At the PBE0+D3(BJ) level, AlInScN3 (P3m1) shows a calculated energy gap of 3.63 eV.